{"formula": "Fe3Co4", "sg": "R-3m, #166", "xc": "r2SCAN meta-GGA", "Fe 3d orbital occupancy per atom": 6.7, "normalized first moment of the occupied Fe 3d projected density of states about EF [eV]": -2.94, "Co 3d orbital occupancy per atom": 7.7, "normalized first moment of the occupied Co 3d projected density of states about EF [eV]": -3.16}
{"formula": "Ta2NbO7F", "sg": "Cmmm, #65", "xc": "r2SCAN meta-GGA", "Ta 5d orbital occupancy per atom": 2.2, "centre of gravity of the occupied Ta 5d states with respect to the top of the valence band [eV]": -4.17, "Nb 4d orbital occupancy per atom": 2.4, "centre of gravity of the occupied Nb 4d states with respect to the top of the valence band [eV]": -4.13, "O 2p orbital occupancy per atom": 4.9, "centre of gravity of the occupied O 2p states with respect to the top of the valence band [eV]": -2.69}
{"formula": "Y6CuAg5", "sg": "Immm, #71", "xc": "r2SCAN meta-GGA", "Y 4d orbital occupancy per atom": 2.2, "normalized first moment of the occupied Y 4d projected density of states about EF [eV]": -1.89, "Cu 3d orbital occupancy per atom": 9.7, "normalized first moment of the occupied Cu 3d projected density of states about EF [eV]": -3.01, "Ag 4d orbital occupancy per atom": 9.7, "normalized first moment of the occupied Ag 4d projected density of states about EF [eV]": -5.26}
{"formula": "C4H12Cl2CoN20", "sg": "P4nc", "xc": "r2SCAN+rVV10", "H 1s orbital occupancy per atom": 0.4, "centre of gravity of the occupied H 1s states with respect to the top of the valence band [eV]": -8.95, "Cl 3p orbital occupancy per atom": 5.6, "centre of gravity of the occupied Cl 3p states with respect to the top of the valence band [eV]": -2.69}
{"formula": "Mg8RhGa2", "sg": "C2/m, #12", "xc": "r2SCAN meta-GGA", "Rh 4d orbital occupancy per atom": 9.0, "normalized first moment of the occupied Rh 4d projected density of states about EF [eV]": -2.14, "Ga 4s orbital occupancy per atom": 1.7, "normalized first moment of the occupied Ga 4s projected density of states about EF [eV]": -6.34, "Ga 4p orbital occupancy per atom": 3.8, "normalized first moment of the occupied Ga 4p projected density of states about EF [eV]": -2.36}
{"formula": "AgCuIn10S16", "sg": "P-4m2, #115", "xc": "r2SCAN meta-GGA", "Ag 4d orbital occupancy per atom": 9.8, "centre of gravity of the occupied Ag 4d states with respect to the top of the valence band [eV]": -3.09, "Cu 3d orbital occupancy per atom": 9.8, "centre of gravity of the occupied Cu 3d states with respect to the top of the valence band [eV]": -1.07, "In 5s orbital occupancy per atom": 0.9, "centre of gravity of the occupied In 5s states with respect to the top of the valence band [eV]": -6.54}
{"formula": "Pd2InBi", "sg": "Pbcm, #57", "xc": "r2SCAN meta-GGA", "Pd 4d orbital occupancy per atom": 9.3, "normalized first moment of the occupied Pd 4d projected density of states about EF [eV]": -3.18, "In 5s orbital occupancy per atom": 1.3, "normalized first moment of the occupied In 5s projected density of states about EF [eV]": -5.54, "In 5p orbital occupancy per atom": 1.8, "normalized first moment of the occupied In 5p projected density of states about EF [eV]": -3.02}
{"formula": "Sr6ScGa(BO3)6", "sg": "R-3, #148", "xc": "r2SCAN meta-GGA", "Sc 3d orbital occupancy per atom": 1.1, "centre of gravity of the occupied Sc 3d states with respect to the top of the valence band [eV]": -2.96, "Ga 4s orbital occupancy per atom": 0.5, "centre of gravity of the occupied Ga 4s states with respect to the top of the valence band [eV]": -6.92, "Ga 4p orbital occupancy per atom": 0.8, "centre of gravity of the occupied Ga 4p states with respect to the top of the valence band [eV]": -4.79}
{"formula": "PdAl2Cl8", "sg": "P21/c, #14", "xc": "r2SCAN+rVV10", "Pd 4d orbital occupancy per atom": 8.8, "centre of gravity of the occupied Pd 4d states with respect to the top of the valence band [eV]": -1.56, "Al 3p orbital occupancy per atom": 1.4, "Cl 3p orbital occupancy per atom": 5.4, "centre of gravity of the occupied Cl 3p states with respect to the top of the valence band [eV]": -2.47}
{"formula": "Ca2AlGe2", "sg": "C2/m, #12", "xc": "r2SCAN meta-GGA", "Al 3p orbital occupancy per atom": 2.2, "normalized first moment of the occupied Al 3p projected density of states about EF [eV]": -4.32, "Ge 4s orbital occupancy per atom": 1.5, "normalized first moment of the occupied Ge 4s projected density of states about EF [eV]": -8.50, "Ge 4p orbital occupancy per atom": 3.6, "normalized first moment of the occupied Ge 4p projected density of states about EF [eV]": -2.57}
{"formula": "LaYCu2Ga2", "sg": "P-3m1, #164", "xc": "r2SCAN meta-GGA", "Cu 3d orbital occupancy per atom": 9.7, "normalized first moment of the occupied Cu 3d projected density of states about EF [eV]": -3.02, "Ga 4s orbital occupancy per atom": 1.2, "normalized first moment of the occupied Ga 4s projected density of states about EF [eV]": -6.20, "Ga 4p orbital occupancy per atom": 2.6, "normalized first moment of the occupied Ga 4p projected density of states about EF [eV]": -1.72}
{"formula": "InAsS3", "sg": "Pnma, #62", "xc": "r2SCAN+rVV10", "In 5s orbital occupancy per atom": 0.9, "centre of gravity of the occupied In 5s states with respect to the top of the valence band [eV]": -5.86, "In 5p orbital occupancy per atom": 1.6, "As 4s orbital occupancy per atom": 1.9, "centre of gravity of the occupied As 4s states with respect to the top of the valence band [eV]": -10.06, "As 4p orbital occupancy per atom": 2.6}
{"formula": "RaReH9", "sg": "P63/mmc, #194", "xc": "r2SCAN meta-GGA", "Re 5d orbital occupancy per atom": 6.0, "centre of gravity of the occupied Re 5d states with respect to the top of the valence band [eV]": -1.56, "H 1s orbital occupancy per atom": 1.2, "centre of gravity of the occupied H 1s states with respect to the top of the valence band [eV]": -1.57}
{"formula": "NaLiMnO3", "sg": "C2/m, #12", "xc": "r2SCAN+U", "Mn 3d orbital occupancy per atom": 4.8, "centre of gravity of the occupied Mn 3d states with respect to the top of the valence band [eV]": -3.40, "O 2p orbital occupancy per atom": 5.1, "centre of gravity of the occupied O 2p states with respect to the top of the valence band [eV]": -2.13}
{"formula": "V6PdAs", "sg": "Pm-3, #200", "xc": "r2SCAN meta-GGA", "As 4p orbital occupancy per atom": 3.8, "normalized first moment of the occupied As 4p projected density of states about EF [eV]": -4.99}
{"formula": "La2Co4InGe3", "sg": "P-4m2, #115", "xc": "r2SCAN meta-GGA", "La 5d orbital occupancy per atom": 2.3, "normalized first moment of the occupied La 5d projected density of states about EF [eV]": -2.51, "La 4f orbital occupancy per atom": 0.2, "normalized first moment of the occupied La 4f projected density of states about EF [eV]": -1.60, "Co 3d orbital occupancy per atom": 7.8, "normalized first moment of the occupied Co 3d projected density of states about EF [eV]": -2.20}
{"formula": "GaAl2VO6", "sg": "R3, #146", "xc": "r2SCAN+U", "Ga 4s orbital occupancy per atom": 0.5, "centre of gravity of the occupied Ga 4s states with respect to the top of the valence band [eV]": -7.53, "Ga 4p orbital occupancy per atom": 0.7, "centre of gravity of the occupied Ga 4p states with respect to the top of the valence band [eV]": -5.57, "Al 3p orbital occupancy per atom": 0.7, "centre of gravity of the occupied Al 3p states with respect to the top of the valence band [eV]": -5.70}
{"formula": "K4NiO4", "sg": "P42/nmc, #137", "xc": "r2SCAN+U", "K 3p orbital occupancy per atom": 5.9, "centre of gravity of the occupied K 3p states with respect to the top of the valence band [eV]": -12.86, "Ni 3d orbital occupancy per atom": 7.9, "centre of gravity of the occupied Ni 3d states with respect to the top of the valence band [eV]": -4.33, "O 2p orbital occupancy per atom": 5.1, "centre of gravity of the occupied O 2p states with respect to the top of the valence band [eV]": -1.54}
{"formula": "Fe(BF4)3", "sg": "P63/m, #176", "xc": "r2SCAN+U+rVV10", "Fe 3d orbital occupancy per atom": 5.5, "centre of gravity of the occupied Fe 3d states with respect to the top of the valence band [eV]": -6.17, "B 2p orbital occupancy per atom": 0.8, "centre of gravity of the occupied B 2p states with respect to the top of the valence band [eV]": -4.48, "F 2p orbital occupancy per atom": 5.5, "centre of gravity of the occupied F 2p states with respect to the top of the valence band [eV]": -2.36}
{"formula": "SrTe2", "sg": "C2/c, #15", "xc": "r2SCAN+rVV10", "Te 5s orbital occupancy per atom": 1.9, "centre of gravity of the occupied Te 5s states with respect to the top of the valence band [eV]": -10.61, "Te 5p orbital occupancy per atom": 4.7, "centre of gravity of the occupied Te 5p states with respect to the top of the valence band [eV]": -2.06}
{"formula": "RbTlAl2Cl8", "sg": "R-3, #148", "xc": "r2SCAN+rVV10", "Cl 3p orbital occupancy per atom": 5.5, "centre of gravity of the occupied Cl 3p states with respect to the top of the valence band [eV]": -1.55}
{"formula": "RbEr(SeO3)Cl2", "sg": "P21/c, #14", "xc": "r2SCAN meta-GGA", "Cl 3p orbital occupancy per atom": 5.6, "centre of gravity of the occupied Cl 3p states with respect to the top of the valence band [eV]": -0.61, "O 2p orbital occupancy per atom": 4.9, "centre of gravity of the occupied O 2p states with respect to the top of the valence band [eV]": -2.44}
{"formula": "LaAu3Sn", "sg": "Cmcm, #63", "xc": "r2SCAN meta-GGA", "La 5d orbital occupancy per atom": 2.1, "normalized first moment of the occupied La 5d projected density of states about EF [eV]": -2.80, "La 4f orbital occupancy per atom": 0.2, "normalized first moment of the occupied La 4f projected density of states about EF [eV]": -2.25, "Au 5d orbital occupancy per atom": 9.6, "normalized first moment of the occupied Au 5d projected density of states about EF [eV]": -4.80}
{"formula": "Ti3Nb", "sg": "P63/mmc", "xc": "r2SCAN meta-GGA", "Ti 3d orbital occupancy per atom": 2.9, "normalized first moment of the occupied Ti 3d projected density of states about EF [eV]": -1.54, "Nb 4d orbital occupancy per atom": 4.6, "normalized first moment of the occupied Nb 4d projected density of states about EF [eV]": -1.88}
{"formula": "Ag14InBi", "sg": "P4/mmm, #123", "xc": "r2SCAN meta-GGA", "Bi 6s orbital occupancy per atom": 1.9, "normalized first moment of the occupied Bi 6s projected density of states about EF [eV]": -11.15, "Bi 6p orbital occupancy per atom": 3.7, "normalized first moment of the occupied Bi 6p projected density of states about EF [eV]": -3.59}
{"formula": "Sc6FeIn2", "sg": "P-62m, #189", "xc": "r2SCAN meta-GGA", "In 5p orbital occupancy per atom": 2.9, "normalized first moment of the occupied In 5p projected density of states about EF [eV]": -1.81}
{"formula": "ErYO2(OH)2", "sg": "Pm, #6", "xc": "r2SCAN meta-GGA", "Er 5d orbital occupancy per atom": 1.2, "centre of gravity of the occupied Er 5d states with respect to the top of the valence band [eV]": -2.34, "Y 4d orbital occupancy per atom": 1.2, "centre of gravity of the occupied Y 4d states with respect to the top of the valence band [eV]": -2.30, "O 2p orbital occupancy per atom": 5.0, "centre of gravity of the occupied O 2p states with respect to the top of the valence band [eV]": -2.12}
{"formula": "La8RhPt2", "sg": "C2/m, #12", "xc": "r2SCAN meta-GGA", "La 5d orbital occupancy per atom": 2.2, "normalized first moment of the occupied La 5d projected density of states about EF [eV]": -1.50, "La 4f orbital occupancy per atom": 0.1, "normalized first moment of the occupied La 4f projected density of states about EF [eV]": -1.76, "Rh 4d orbital occupancy per atom": 8.3, "normalized first moment of the occupied Rh 4d projected density of states about EF [eV]": -2.89}
{"formula": "Ho2Ge2O7 pyrogermanate", "xc": "r2SCAN meta-GGA", "O 2p orbital occupancy per atom": 5.0, "centre of gravity of the occupied O 2p states with respect to the top of the valence band [eV]": -1.78}
{"formula": "RbZn2(HPO4)(PO4)", "sg": "P-1, #2", "xc": "r2SCAN meta-GGA", "Rb 4p orbital occupancy per atom": 6.0, "centre of gravity of the occupied Rb 4p states with respect to the top of the valence band [eV]": -8.28, "Zn 3d orbital occupancy per atom": 9.9, "centre of gravity of the occupied Zn 3d states with respect to the top of the valence band [eV]": -3.81, "H 1s orbital occupancy per atom": 0.4, "centre of gravity of the occupied H 1s states with respect to the top of the valence band [eV]": -7.96}
{"formula": "Ra3In2MoO9", "sg": "P-3m1, #164", "xc": "r2SCAN meta-GGA", "O 2p orbital occupancy per atom": 5.1, "centre of gravity of the occupied O 2p states with respect to the top of the valence band [eV]": -2.13}
{"formula": "SrCrTi(PO4)3", "sg": "R3c, #161", "xc": "r2SCAN+U", "O 2p orbital occupancy per atom": 5.0, "centre of gravity of the occupied O 2p states with respect to the top of the valence band [eV]": -3.48}